Crystal	Space group	Case	Theory	Remark	Result
Sr2ZrTiO6	P4/mmm	-	DFT (PBE)	-	computed E_gap 2.49 eV
InGaN2	P3m1	uniaxial [11-20] strain of +1%	DFT (PBE)	-	cell volume per atom 14.0 Å³ per atom
GaSBr	-	nanosheet	DFT (PBEsol)	-	lattice parameter a 3.516 Å; length of lattice vector b 4.998 Å; average distance from each atom to its closest neighbor 2.443 Å; vertical height h between the lowest and highest atoms 5.554 Å; shortest Ga–neighbor distance in the first coordination shell 2.393 Å; distance from Ga to its farthest first-shell neighbor 2.543 Å
VAl2Ge	P4/mmm	-	SevenNet-l3i5 (machine-learned potential)	-	enthalpy of formation -0.08 eV atom⁻¹
Cd4Hg3SeTe6	R3m	-	PET-MAD-S 1.6 (machine-learned potential)	-	lowest Γ-point phonon frequency excluding acoustic modes (imaginary reported as negative) 12.13 cm⁻¹
HfNb4C2N3	R3m	biaxially strained by +0.8% in the (0001) plane	PET-OMat-S (machine-learned potential)	-	cell volume per atom 11.5 Å³ per atom
BaCaHf2O6	P4/mmm	-	DFT (PBEsol)	-	enthalpy of formation -3.38 eV atom⁻¹
CdZrO2Br2	P4mm	under 4 GPa pressure	DFT-LDA	-	cell volume per atom 16.5 Å³ per atom
SnSi3O8	R3m	under 5 GPa pressure	DFT-LDA	-	computed E_gap 3.31 eV
HfZr2O6	P-3m1	-	MACE-MPA-0 (machine-learned potential)	-	cell volume per atom 11.3 Å³ per atom
ZnCdSeTe	Pmm2	uniaxial [010] strain of +1%	DFT (PBEsol)	-	orientationally averaged effective hole mass (harmonic average) 0.151 m_0; elastic strain energy 0.435 meV/atom; uniaxial stress σ (positive in tension) 0.546 GPa
TaNbS5	Pmn21	-	RPBE	doubtful: it includes the strain energy of another functional's geometry	enthalpy of formation -0.72 eV atom⁻¹